Simulation summary

Formula; Space group; System; measured; Method; Remark; Result
A-gadolinium(III) oxide; -; +3.38% shear deformation between [11̄00] and [0001]; unstrained Gd2O3 (Ia-3): band gap 5.3 eV (approximate); PBEsol+SOC; -; calculated band gap 2.89 eV
orthorhombic C1 N2 Nb2 Ti2; Imm2; -; -; PET-MAD-S 1.6 (machine-learned potential); -; lowest zone-center optical phonon frequency (negative if imaginary) 167.7 cm-1
Cd2AlBiO6; R3; -; -; AM05; -; conduction-band effective mass 0.16 m_0
tetragonal Cu3 Rh1 Ti4; P4mm; -; -; DFT-PBEsol; -; atomic volume 14.1 Å3/atom
tetragonal In1 P1 S4; I4̄; -; refractive index 2.3963 (at 546 nm, in the basal plane); HSE06+BSE; -; "binding energy of the lowest Q = 0 exciton 0.352 eV; RI at 589 nm (incl. excitons) 2.566"
Pb4CGe3; Amm2; -; -; DFT (LDA); doubtful; electronic density of states near the Fermi level (within about 0.2 eV) 0.358 states/eV per atom
HfPt2Ag; I4/mmm; -; -; DFT-r2SCAN; -; enthalpy of formation -0.82 eV per atom
monoclinic Ag2 Al3 Li1 O6; C2/m; -; -; DFT-r2SCAN; -; conduction-band effective mass 0.61 m_0
orthorhombic B2 Co1 Ni1; Pmn2₁; -; -; optB86b-vdW; -; atomic volume 7.9 Å3/atom
hexagonal Si1 Sn1; P6̄m2; under biaxial strain of +1% in the (0001) plane; -; DFT-r2SCAN; -; calculated band gap 0.23 eV
monoclinic S2 Sb1 Sc1; C2/c; -; -; SevenNet-0 (machine-learned potential); -; atomic volume 23.4 Å3/atom
orthorhombic Al2 Ga1 In1 P4; Amm2; under biaxial strain of +1% in the (001) plane; -; DFT-PBEsol; -; atomic volume 21.7 Å3/atom
BaRu2C2; I4/mmm; -; -; DFT-HSE06; without LO-TO splitting; highest Γ-point phonon frequency 545 cm-1
trigonal discandium trisulfide; P3̄m1; -; -; r2SCAN+D3(BJ); -; atomic volume 21.4 Å3/atom
monoclinic Ga1 In2 N4 Sc1; C2/m; -; -; DFT (LDA); -; calculated band gap 0.84 eV
orthorhombic Ge1 O4 Ti1; Cmmm; constrained to the GeSiO₄ lattice; -; MS2; -; calculated minimum vertical band gap 1.996 eV
hexagonal Co1 Ni1 Ta1; P6₃/mmc; -; -; MACE-MPA-0 (machine-learned potential); -; "GH 69.58 GPa; VRH-averaged elastic modulus E 191.3 GPa; C11 365.2 GPa; C12 238.6 GPa; C13 158.1 GPa; C33 454.4 GPa"
rhombohedral Cd4 S1 Se2 Te1; R3m; under biaxial strain of -2% in the (101̄0) plane; -; Stillinger-Weber (force field); without LO-TO splitting; highest Γ-point phonon frequency 359 cm-1
TiRu6Rh; Fm-3m; -; -; PET-OMat-S (machine-learned potential); -; enthalpy of formation -0.07 eV per atom
trigonal Al1 In2 N2 Sb1; P3m1; -; -; MACE-MPA-0 (machine-learned potential); without LO-TO splitting; highest Γ-point phonon frequency 524 cm-1
orthorhombic Mo1 Ni1; Pmma; constrained to the MoIr lattice; -; DFT-PBEsol; -; "average nearest-neighbor distance 2.687 Å; average of the 12 shortest interatomic distances from the Ni site 2.732 Å"
tetragonal Ce1 Co1 Fe1 P2; I4̄m2; -; -; DFT-PBEsol; doubtful: the cell and its end members may not have kept one structure; mixing energy relative to CeFe₂P₂ and CeCo₂P₂ in the I4/mmm structure 13.36 meV atom⁻¹
tetragonal europium dicarbide; I4/mmm; -; -; DFT-PBEsol; -; largest local spin magnetic moment μ_spin 6.492 μB
monoclinic Cd1 Hg1 Mg1 S4 Zn1; Pm; -; -; DFT-HSE06; -; lowest zone-center optical phonon frequency (negative if imaginary) 36.37 cm-1